Simulation summary

| Crystal | Case | Method | Remark | Result |
|---|---|---|---|---|
| fcc Cu symmetric tilt Σ5 (310)/[001] GB with Ti solute | substituting on the most compressed Cu site, one solute atom per 0.81 nm² | r2SCAN meta-GGA | this method missed its lab check | E$_{seg}$ relative to a substitutional site in bulk Cu (negative if bound) 0.39 eV |
| otherwise H-passivated 4H-SiC(0001) surface with bilayer-high steps | reaction AlCl3(g) → AlCl2* + Cl* (dissociative adsorption) at two neighbouring atoms of a step's edge (bare C and bare C), 2.62 nm² cell | RPBE//r2SCAN+rVV10 | r2SCAN+rVV10 missed its lab check on barriers; a higher saddle may lie on the way; a spin crossing wasn't calculated; the saddle covers only a later part of the step | E$_a$ from the start of the path 0.23 eV; ΔE$_{TS}$ with reactants at infinite separation as reference -0.44 eV; activation energy of the reverse reaction 0.05 eV |
| H + Sc system (two neutral atoms in free space) | lowest electronic state found, spin-unrestricted | scalar-relativistic Hartree-Fock | unlike r2SCAN's | excess of α over β electrons at an interatomic distance of 0.05 Å 2; excess of α over β electrons at an interatomic distance of 0.07 Å 2; excess of α over β electrons at an interatomic distance of 0.1 Å 2; excess of α over β electrons at an interatomic distance of 0.125 Å 2; excess of α over β electrons at an interatomic distance of 0.2 Å 0.00; excess of α over β electrons at an interatomic distance of 0.25 Å 0.00 |
| otherwise hydrogen-terminated Si(110) surface | band of the Si-H stretch of SiH bonded to three Si (one mode per cell) at the reacting site before the step SiH2Cl2(g) → SiHCl2* + H* (at two bonded surface atoms (bare Ge and bare Ge)), 1.3 nm² cell | DFT (PBEsol) | - | vibrational frequency in the harmonic approximation 2075 cm⁻¹ |